Crystal, Case, Theory, Remark, Result
gaseous PCl2(SMe), name: dichloro(methanethiolato)phosphine, PBE0-D3(BJ)//ωB97X-D3(BJ), not checked against measurements, first vertical ionization energy 9.55 eV; adiabatic IP 8.77 eV; EA_ad 1.23 eV; anion VDE 3.03 eV
gas-phase reaction MoOF4 + Si(OH)(OSiH3)3 → Mo(OSi(OSiH3)3)(OH)F4, second reactant: a molecular model of a lone silanol; surface modeled: silica, transition-state theory with Eckart tunneling on PW6B95-D3(BJ)//ωB97X-D3(BJ) (ωB97X-V for some structures), not checked against measurements, "log10 rate constant (cm3 molecule-1 s-1, 100 °C, high-P limit) -26.9; log10 rate constant (cm3 molecule-1 s-1, 200 °C, high-P limit) -24.8; log10 rate constant (cm3 molecule-1 s-1, 300 °C, high-P limit) -23.3; log10 rate constant (cm3 molecule-1 s-1, 400 °C, high-P limit) -22.3"